{"formula": "Zr7Hf2C6", "sg": "P1", "xc": "r²SCAN", "V/N [A^3/atom]": 16}